First-principles data

Q: What does RPBE//r²SCAN+rVV10 give for the etch step (*O)3Si(OH) + HF(g) + NH3(g) → (*O)3SiF + H2O(g) + NH3(g) (HF replacing OH, with NH3 as the proton's relay) on noncrystalline SiO2 with a mixed termination of Me3SiO (2.1 per nm²) and OH (2.1 per nm²) (at the Si that starts bonded to O at 1.60, O at 1.61, O at 1.62 and O at 1.65 Å, whose 1.62 Å bond breaks, 1.45 nm² cell) (remark: r2SCAN+rVV10 missed its lab check on barriers; a proton is already shared or passed in the adsorbed state; one patch of a glass that a learned potential made; one site of one small amorphous model)?
A: The E_a (from the adsorbed state) is 1.02 eV and the overall activation barrier including desorption (largest uphill energy difference from any state to a later one) is 1.02 eV.

Q: What does r²SCAN+rVV10 give for the etch step (*Ge)2(*GeH)Ge(SH) + H2O(g) → (*Ge)2Ge(OH)(SH) + *GeH2 (H2O breaking the Ge-Ge dimer bond) on one-SH-one-H-per-dimer Ge(100)-(2×1) with all SH on the same side of the row (at a site where one Ge atom starts bonded to S at 2.26, Ge at 2.45, Ge at 2.46, Ge at 2.50 Å, 1.28 nm² cell) (remark: this method missed its lab check on barriers)?
A: The E_a from the adsorbed state is 1.30 eV, the energy of the transition state relative to the isolated reactants is 0.89 eV and the E_a,rev is 0.94 eV.

Task: estimate the r²SCAN+rVV10 result for the etch step (*N)2(*NH)SiF + HF(g) → (*N)(*NH)SiF2 + *NH (HF breaking the Si-N back bond (to *N)) on β-Si3N4(0001) with surface group densities of 6.0 nm⁻² for OH and 6.0 nm⁻² for NH (1.50 nm² cell) (remark: this method missed its lab check on barriers; a higher saddle may lie on the way; the saddle may be that of another motion; the surface is metastable, as it has a lower form).
Answer: E_a (from the adsorbed state) 1.27 eV

Task: estimate the RPBE//r²SCAN+rVV10 result for the etch step (*Si)2(*SiH)Si• + PF5(g) → (*Si)2(*SiH)SiF + PF4(g) (the dangling bond taking F from PF5) on Si(100)-(2×1), with one H on each dimer atom (1.18 nm² cell) (remark: r2SCAN+rVV10 missed its lab check on barriers; other bonds change too; semilocal DFT tends to lower or remove radicals' barriers).
Answer: E_a (from the adsorbed state) 0.39 eV, E(TS) − E(separated reactants) 0.62 eV, reverse barrier from the adsorbed products 0.60 eV and overall activation barrier including desorption (largest uphill energy difference from any state to a later one) 0.62 eV

Q: What does RPBE//r²SCAN+rVV10 give for the etch step PF3(g) → F (on 1 Al) + PF2 (on 1 O) (PF3 breaking its P-F bond) on clean amorphous Al2O3 surface (1.11 nm² cell) (remark: not checked against measurements; one patch of a glass that a learned potential made)?
A: The E_a (from the adsorbed state) is 0.10 eV, the E(TS) − E(separated reactants) is -0.11 eV and the activation energy of the reverse reaction is 1.31 eV.

Task: estimate the r²SCAN+rVV10 result for the etch step (*Si)GeCl3 + Cl(g) → *Si• + GeCl4(g) (Cl• breaking the last Ge-Si back bond, from the Ge side; once the site has reacted with 2 Cl2) on Si0.5Ge0.5(100)-(2×1), with one Cl on each dimer atom (at a site where one Ge atom starts bonded to Cl at 2.17, Cl at 2.18, Cl at 2.19, Si at 2.53 Å, 1.22 nm² cell) (remark: this method missed its lab check on barriers; a lower path may exist; includes the strain of a crowded layer; one random arrangement of the alloy; semilocal DFT tends to lower or remove radicals' barriers).
Answer: E_a from the adsorbed state 0.43 eV, reverse barrier from the adsorbed products 4.07 eV and maximum energy climb along the path through desorption, from any state to a later one 0.43 eV